DFT (r2SCAN) run on amorphous InGaZnO4 (a-InGaZnO4), Zn atom (bonded to 4 O and 1 H; to 4 O without the defect; 2.01 Å from the defect) at interstitial H (charge -1; as H on metal; nearest metals Ga at 1.6 Å, Zn at 2.0 Å, Ga at 2.8 Å, In at 3.0 Å and Ga at 3.3 Å) (remark: such values missed their lab check; a learned potential made the glass; usually not the lowest form at this charge; includes a lasting rearrangement of the glass) finished: ⁶⁷Zn quadrupolar coupling constant C_Q = -27.5 MHz, electric field gradient asymmetry parameter = 0.69